Calculated properties

r²SCAN + SOC gives ordered ZnTe0.5Se0.5 in I-42d an intrinsic carrier concentration ni at T = 900 K of 7.4e+14 per cm³.

HSE06 + SOC gives YCu2ScTe4 in P2/m an intrinsic carrier concentration ni at room temperature of 3.8e+14 per cm³, an intrinsic carrier concentration ni at T = 600 K of 1.5e+17 per cm³ and an intrinsic carrier concentration ni at T = 900 K of 1.6e+18 per cm³.

HSE06 + SOC predicts that CuZnGaSe3 in Cm has an intrinsic carrier concentration ni at T = 600 K of 2.2e+14 per cm³ and an intrinsic carrier concentration ni at T = 900 K of 1.9e+16 per cm³.

r²SCAN + SOC predicts that CuSnAsS4 in Imma (remark: The undoped crystal's own electrons and holes change the coefficient by 10 μV/K or more up to 10¹⁸ per cm³ at 300 K, up to 10¹⁹ at 600 K and up to 10²⁰ at 900 K, and the second set's often at heavier doping and lower temperature too. Those values, of which some even have their sign reversed, hang on the gap, and on giving electrons and holes the same relaxation time. r2SCAN usually makes a gap too narrow. HSE06 gives these bands a gap of 0.66 eV) has an intrinsic carrier concentration ni at room temperature of 8.8e+16 per cm³, an intrinsic carrier concentration ni at T = 600 K of 5.8e+18 per cm³ and an intrinsic carrier concentration ni at T = 900 K of 3.1e+19 per cm³.

HSE06 + SOC gives InF in P4/nmm an intrinsic carrier concentration ni at room temperature of 5.1e+20 per cm³, an intrinsic carrier concentration ni at T = 600 K of 5.2e+20 per cm³ and an intrinsic carrier concentration ni at T = 900 K of 5.4e+20 per cm³.

HSE06 + SOC predicts that ThSiSe in I4/mmm has an intrinsic carrier concentration ni at room temperature of 2e+20 per cm³, an intrinsic carrier concentration ni at T = 600 K of 2.6e+20 per cm³ and an intrinsic carrier concentration ni at T = 900 K of 3.5e+20 per cm³.

r²SCAN + SOC predicts that Mg2Rh5AlB2 in P4/mbm (remark: The undoped crystal's own electrons and holes change the coefficient by 10 μV/K or more up to 10²¹ per cm³ at 300 K, up to 10²¹ at 600 K and up to 10²¹ at 900 K, and the second set's often at heavier doping and lower temperature too. Those values hang on the overlap, and on giving electrons and holes the same relaxation time. r2SCAN can close a real gap) has an intrinsic carrier concentration ni at room temperature of 6.5e+21 per cm³, an intrinsic carrier concentration ni at T = 600 K of 6.5e+21 per cm³ and an intrinsic carrier concentration ni at T = 900 K of 6.5e+21 per cm³.

HSE06 + SOC predicts that Ge2TeSe in Pm has an intrinsic carrier concentration ni at room temperature of 2.1e+17 per cm³, an intrinsic carrier concentration ni at T = 600 K of 2.6e+18 per cm³ and an intrinsic carrier concentration ni at T = 900 K of 1.1e+19 per cm³.

r²SCAN + SOC gives NdAuGe in P63mc (remark: The undoped crystal's own electrons and holes change the coefficient by 10 μV/K or more up to 10²⁰ per cm³ at 300 K, up to 10²¹ at 600 K and up to 10²¹ at 900 K, and the second set's often at heavier doping and lower temperature too. Those values, of which some even have their sign reversed, hang on the overlap, and on giving electrons and holes the same relaxation time. r2SCAN can close a real gap) an intrinsic carrier concentration ni at room temperature of 7.1e+20 per cm³, an intrinsic carrier concentration ni at T = 600 K of 7.6e+20 per cm³ and an intrinsic carrier concentration ni at T = 900 K of 8.6e+20 per cm³.

HSE06 + SOC gives BaSrMgBi2 in Cmc21 an intrinsic carrier concentration ni at room temperature of 8.9e+15 per cm³, an intrinsic carrier concentration ni at T = 600 K of 6.5e+17 per cm³ and an intrinsic carrier concentration ni at T = 900 K of 3.8e+18 per cm³.

HSE06 + SOC gives Cu2HgO4 in I41/a an intrinsic carrier concentration ni at T = 900 K of 3.5e+16 per cm³.

HSE06 + SOC gives BiIn2Te4 in P4/nnc an intrinsic carrier concentration ni at T = 600 K of 3.7e+15 per cm³ and an intrinsic carrier concentration ni at T = 900 K of 2.8e+17 per cm³.

r²SCAN + SOC predicts that Ag2GeS3 in Cmc21 (remark: The undoped crystal's own electrons and holes change the coefficient by 10 μV/K or more up to 10¹⁸ per cm³ at 900 K, and the second set's often at heavier doping and lower temperature too. Those values hang on the gap, and on giving electrons and holes the same relaxation time. r2SCAN usually makes a gap too narrow. HSE06 gives these bands a gap of 1.62 eV) has an intrinsic carrier concentration ni at T = 600 K of 4.5e+15 per cm³ and an intrinsic carrier concentration ni at T = 900 K of 1.9e+17 per cm³.

r²SCAN + SOC gives SrAgScTe3 in P21/m (remark: The undoped crystal's own electrons and holes change the coefficient by 10 μV/K or more up to 10¹⁸ per cm³ at 600 K and up to 10¹⁹ at 900 K, and the second set's often at heavier doping and lower temperature too. Those values hang on the gap, and on giving electrons and holes the same relaxation time. r2SCAN usually makes a gap too narrow. HSE06 gives these bands a gap of 0.81 eV) an intrinsic carrier concentration ni at room temperature of 2e+15 per cm³, an intrinsic carrier concentration ni at T = 600 K of 5e+17 per cm³ and an intrinsic carrier concentration ni at T = 900 K of 4.4e+18 per cm³.

HSE06 + SOC gives SrAg2GeSe2S2 in C2 an intrinsic carrier concentration ni at T = 600 K of 3.7e+14 per cm³ and an intrinsic carrier concentration ni at T = 900 K of 2.7e+16 per cm³.

r²SCAN + SOC predicts that NdZnAsO in P4/nmm (remark: The undoped crystal's own electrons and holes change the coefficient by 10 μV/K or more up to 10¹⁸ per cm³ at 900 K, and the second set's often at heavier doping and lower temperature too. Those values hang on the gap, and on giving electrons and holes the same relaxation time. r2SCAN usually makes a gap too narrow. In the DFT code and without spin-orbit coupling, HSE06 gives these bands a gap of 1.61 eV) has an intrinsic carrier concentration ni at T = 600 K of 9.3e+14 per cm³ and an intrinsic carrier concentration ni at T = 900 K of 6.7e+16 per cm³.

r²SCAN + SOC predicts that Cu2MgSnSe4 in P-42m (remark: The undoped crystal's own electrons and holes change the coefficient by 10 μV/K or more up to 10²⁰ per cm³ at 300 K, up to 10²¹ at 600 K and up to 10²¹ at 900 K, and the second set's often at heavier doping and lower temperature too. Those values, of which some even have their sign reversed, hang on the overlap, and on giving electrons and holes the same relaxation time. r2SCAN can close a real gap. HSE06 gives these bands a gap of 0.40 eV) has an intrinsic carrier concentration ni at room temperature of 3.8e+19 per cm³, an intrinsic carrier concentration ni at T = 600 K of 6.3e+19 per cm³ and an intrinsic carrier concentration ni at T = 900 K of 1e+20 per cm³.

r²SCAN + SOC gives HgGa4P4Se in R3m (remark: The undoped crystal's own electrons and holes change the coefficient by 10 μV/K or more up to 10¹⁸ per cm³ at 900 K, and the second set's often at heavier doping and lower temperature too. Those values hang on the gap, and on giving electrons and holes the same relaxation time. r2SCAN usually makes a gap too narrow. HSE06 gives these bands a gap of 1.53 eV) an intrinsic carrier concentration ni at T = 600 K of 4.3e+14 per cm³ and an intrinsic carrier concentration ni at T = 900 K of 4.3e+16 per cm³.

r²SCAN + SOC predicts that Ru2VGa in Fm-3m (remark: The undoped crystal's own electrons and holes change the coefficient by 10 μV/K or more up to 10²¹ per cm³ at 300 K, up to 10²¹ at 600 K and up to 10²¹ at 900 K, and the second set's often at heavier doping and lower temperature too. Those values hang on the overlap, and on giving electrons and holes the same relaxation time. HSE06 gives these bands no gap) has an intrinsic carrier concentration ni at room temperature of 9.2e+20 per cm³, an intrinsic carrier concentration ni at T = 600 K of 9.7e+20 per cm³ and an intrinsic carrier concentration ni at T = 900 K of 1.1e+21 per cm³.

r²SCAN + SOC predicts that hexagonal Rb3Sb in P63/mmc (remark: The undoped crystal's own electrons and holes change the coefficient by 10 μV/K or more up to 10¹⁹ per cm³ at 600 K and up to 10²⁰ at 900 K, and the second set's often at heavier doping and lower temperature too. Those values, of which some even have their sign reversed, hang on the gap, and on giving electrons and holes the same relaxation time. r2SCAN usually makes a gap too narrow. HSE06 gives these bands a gap of 0.59 eV) has an intrinsic carrier concentration ni at room temperature of 6.1e+15 per cm³, an intrinsic carrier concentration ni at T = 600 K of 1.3e+18 per cm³ and an intrinsic carrier concentration ni at T = 900 K of 9.4e+18 per cm³.

r²SCAN + SOC predicts that Ca5P8 in C2/m has an intrinsic carrier concentration ni at T = 900 K of 3.5e+16 per cm³.

r²SCAN + SOC predicts that AgNbO3 in Pm-3m has an intrinsic carrier concentration ni at T = 900 K of 1.1e+16 per cm³.

r²SCAN + SOC predicts that Ag2GeSiTe4 in Fmm2 (remark: The undoped crystal's own electrons and holes change the coefficient by 10 μV/K or more up to 10¹⁸ per cm³ at 300 K, up to 10¹⁹ at 600 K and up to 10²⁰ at 900 K, and the second set's often at heavier doping and lower temperature too. Those values, of which some even have their sign reversed, hang on the gap, and on giving electrons and holes the same relaxation time. r2SCAN usually makes a gap too narrow. HSE06 gives these bands a gap of 0.41 eV) has an intrinsic carrier concentration ni at room temperature of 7.4e+17 per cm³, an intrinsic carrier concentration ni at T = 600 K of 6.2e+18 per cm³ and an intrinsic carrier concentration ni at T = 900 K of 2e+19 per cm³.

HSE06 + SOC predicts that RhAsS4 in C2/m has an intrinsic carrier concentration ni at T = 900 K of 5e+16 per cm³.

HSE06 + SOC gives CaGe2 in P-3m1 an intrinsic carrier concentration ni at room temperature of 2.9e+20 per cm³, an intrinsic carrier concentration ni at T = 600 K of 3.1e+20 per cm³ and an intrinsic carrier concentration ni at T = 900 K of 3.5e+20 per cm³.

HSE06 + SOC predicts that RuBr3 in Pmmn has an intrinsic carrier concentration ni at T = 600 K of 1.9e+16 per cm³ and an intrinsic carrier concentration ni at T = 900 K of 1.1e+18 per cm³.

HSE06 + SOC predicts that Ti3B4 in Immm has an intrinsic carrier concentration ni at room temperature of 1.2e+22 per cm³, an intrinsic carrier concentration ni at T = 600 K of 1.2e+22 per cm³ and an intrinsic carrier concentration ni at T = 900 K of 1.2e+22 per cm³.

HSE06 gives DyH3 in P-3c1 an intrinsic carrier concentration ni at room temperature of 7.4e+16 per cm³, an intrinsic carrier concentration ni at T = 600 K of 1.8e+18 per cm³ and an intrinsic carrier concentration ni at T = 900 K of 6.5e+18 per cm³.

HSE06 + SOC predicts that BiMgO3 in Pnma has an intrinsic carrier concentration ni at room temperature of 2.3e+20 per cm³, an intrinsic carrier concentration ni at T = 600 K of 4.4e+20 per cm³ and an intrinsic carrier concentration ni at T = 900 K of 7.1e+20 per cm³.

HSE06 + SOC predicts that ordered ZnSnAs1.5P0.5 in C2 has an intrinsic carrier concentration ni at T = 600 K of 6.7e+14 per cm³ and an intrinsic carrier concentration ni at T = 900 K of 3.3e+16 per cm³.

HSE06 + SOC gives Cd2TeS in P-4m2 an intrinsic carrier concentration ni at T = 600 K of 1.5e+14 per cm³ and an intrinsic carrier concentration ni at T = 900 K of 1.4e+16 per cm³.

HSE06 + SOC predicts that Ba2Cu2S3 in C2/m has an intrinsic carrier concentration ni at T = 900 K of 1.3e+16 per cm³.